Calculated properties

We ran DFT (PBEsol) on the (11-20) face of Zn3STe2 (P3m1) (6.2-Å-thick slab) and found that its ionisation energy is 5.45 eV.
When a (100) thin film of ZrO2 (t ≈ 9 Å, outermost Zr atoms replaced with Sn) is calculated with DFT (PBE), the ionisation energy is 5.75 eV.
When the (100) face of SnZnO3 (C2/m) (12.6-Å-thick slab) is calculated with DFT (PBE), the ionisation energy is 6.15 eV.
When the (100) face of Mg3SSeTe (Imm2) (6.4-Å-thick slab) is calculated with DFT (PBEsol), the ionisation energy is 5.44 eV.
We ran PBE+D3(BJ) on the (0001) face of AlGaO3 (R-3) (8.8-Å-thick slab) and found that its ionisation energy is 6.61 eV.
When the (11-20) face of AlGaB2N4 (P3m1) (7.2-Å-thick slab) is calculated with PBE0@PBE, the ionisation energy is 6.29 eV.
When the (110) surface of ZrPtSi (F-43m) (10.7 Å film) is calculated with HSE06@PBE (remark: doubtful: the step to a band edge, which was taken from another method's bands, may not hold here), the ionisation energy is 3.89 eV.
We ran rSCAN on the (10-10) face of 2H-GaP (13.4-Å-thick slab) and found that its ionisation energy is 5.57 eV. Experimentally, GaP (F-43m) has an ionisation energy of 6.01 eV.
We ran PW91 on the (11-20) face of AlInCdO4 (R3m) (6.7-Å-thick slab) and found that its ionisation energy is 6.05 eV.
We ran HSEsol on the (110) face of InSb (14.1-Å-thick slab) and found that its ionisation energy is 4.97 eV. Measurements on it find an ionisation energy of 4.77 eV (single crystal, (110) face, 300 K, p-type, 5e14 cm-3, photoelectric emission).
When the (110) face of ordered Sc0.5Al0.5N (P4/mmm) (12.8-Å-thick slab) is calculated with DFT (PBE), the ionisation energy is 3.53 eV.
When the (11-20) face of ordered Cd0.8Hg0.2S (R3m) (4.1-Å-thick slab) is calculated with PBEsol+D3(BJ), the ionisation energy is 5.79 eV.